First-principles data

With hybrid DFT (HSE06), we obtain for Sr4Fe6O13 [Iba2] a net magnetization of 0.00 Bohr magnetons per atom.
Calculations on B2 C1 Ce1 [R-3m] with DFT (r2SCAN) yield a net magnetization of 0.00 Bohr magnetons per atom.
Calculations on Ir1 La1 O3 [Pnma] with DFT (r2SCAN) yield a net magnetization of 0.00 Bohr magnetons per atom.
Calculations on K1 Rb1 S1 [Pnma] with r²SCAN+rVV10 yield a net magnetization of 0.00 Bohr magnetons per atom.
With hybrid DFT (HSE06), we obtain for Fe1 O5 Sb1 Sr1 [C2/c] a net magnetization of 0.00 Bohr magnetons per atom.
With r²SCAN+rVV10, we obtain for beta-CsBiS2 a net magnetization of 0.00 Bohr magnetons per atom.
With r²SCANh, we obtain for In4SeS5 [Pmmn] a net magnetization of 0.00 Bohr magnetons per atom.
With DFT-PBEsol, we obtain for N1 Sc1 Zr2 [Cmmm] a net magnetization of 0.00 Bohr magnetons per atom.
Calculations on Cu2 P2 Zr1 [P-3m1] with DFT (r2SCAN) yield a net magnetization of 0.00 Bohr magnetons per atom.
Calculations on Ge3 Ir1 Y3 [C2/m] with DFT (r2SCAN) yield a net magnetization of 0.00 Bohr magnetons per atom.
Calculations on Li3CaGa2 [C2/m] with DFT (r2SCAN) yield a net magnetization of 0.00 Bohr magnetons per atom.
With DFT (r2SCAN), we obtain for Co4 Fe3 Si1 [P4/mmm] a net magnetization of 1.96 Bohr magnetons per atom.